Calculations on an O atom (bonded to 1 In, 1 Ga and 2 Zn; 3.10 Å from the defect) at interstitial H (charge -1; as a hydroxyl; nearest metals Ga at 2.4 Å, Zn at 2.5 Å, In at 3.1 Å, Ga at 3.4 Å and Zn at 3.6 Å) in low-density a-InGaZnO4 (ρ = 5.53 g/cm³) with r²SCAN (remark: not checked against measurements; a learned potential made the glass; metals trap two of the electrons, and in HSE06 such forms are almost never as stable as charge +1; includes a lasting rearrangement of the glass; without the cell's charged background, about 0.2 eV higher per unit of positive charge; with the core hole its sign may differ) yield an initial-state chemical shift of the O 1s binding energy from its mean in the defect-free film of 0.09 eV and an initial-state chemical shift of the O 1s XPS binding energy from the same atom's defect-free value of -0.41 eV.